Calculations on SrSi2 [P63mc] with PBEsol yield a single-crystal elastic constant C33 of 105.6 GPa, a single-crystal elastic constant C44 of 41.71 GPa, a Drude plasma frequency for light polarized in the basal plane of 2.419 eV, an unscreened plasma frequency along c of 2.301 eV, a (ρλ)_avg over directions of 53.32 10⁻¹⁶ Ω m² and a basal-plane ρλ of 50.64 10⁻¹⁶ Ω m².
With PBEsol, we obtain for Al₅Ru [P3̄m1] a single-crystal elastic constant C33 of 190.0 GPa, a single-crystal elastic constant C44 of 42.84 GPa, an intraband plasma frequency ω_p (isotropic average) of 8.255 eV, a Drude plasma frequency for light polarized in the basal plane of 8.405 eV, an unscreened plasma frequency along c of 7.945 eV and a (ρλ)_avg over directions of 7.532 10⁻¹⁶ Ω m².
With HSE06, we obtain for Ca2ZnNSb [P4/mmm] a single-crystal elastic constant C33 of 136.8 GPa, a single-crystal elastic constant C44 of 62.96 GPa, a polycrystalline Poisson's ratio ν (Hill average) of 0.208, a longitudinal wave speed c_L in a polycrystal of 5.409 km s⁻¹, an aggregate shear-wave velocity V_S of 3.285 km s⁻¹ and a Debye temperature from elastic constants of 397.2 K.
With HISS, we obtain for Y3Cu2PdIn3 [P-62m] a single-crystal elastic constant C33 of 92.53 GPa, a single-crystal elastic constant C44 of 67.79 GPa, a maximum zone-centre vibrational frequency of the computational cell of 175.1 cm^-1, a polycrystalline Poisson's ratio ν (Hill average) of 0.295, a longitudinal wave speed c_L in a polycrystal of 4.353 km s⁻¹ and an aggregate shear-wave velocity V_S of 2.346 km s⁻¹.